We ran PBEsol on HfSiS [P4/nmm] (-1% biaxial strain parallel to (001)) (remark: doubtful) and found that its maximum first-shell Hf–neighbour separation r_max is 2.778 Å.
We ran r2SCAN on Hf3NbO8 [P2/m] ([010] axis strained uniaxially by +3%) and found that its maximum first-shell Hf–neighbour separation r_max is 2.109 Å and its mean transverse strain ε_trans is -0.991 %.
We ran r2SCAN on NbTi2ZrHfN5 [Imm2] ([010] axis strained uniaxially by +1%) and found that its maximum first-shell Hf–neighbour separation r_max is 2.247 Å and its mean transverse strain ε_trans is -0.169 %.
When Ti3HfN4 [Cmmm] (+1% biaxial strain parallel to (001)) is calculated with PBEsol, the maximum first-shell Hf–neighbour separation r_max is 2.198 Å and the perpendicular strain ε⊥ along the (001) normal is -0.644 %.